Computed values

tungsten molybdenum oxide WMoO6, two-dimensional (2D) nanosheet, both in-plane lattice constants changed by -0.8%; HSE (remark: doubtful); electron affinity (EA): 6.6 eV